Computed values

tetragonal Fe1 Ga3(001) (#136), 13.2 Å thick layer
functional: DFT-PBE
remark: doubtful
mean distance to the nearest neighbour: 2.403 Å
distance between the film's outermost nuclei: 12.97 Å
shortest distance between two atoms: 2.332 Å

CuAlAsI (R3m), sheet, 1 layer
functional: PBE+D3(BJ)
mean distance to the nearest neighbour: 2.495 Å
height between the outermost atoms: 4.174 Å
lattice constant a: 3.880 Å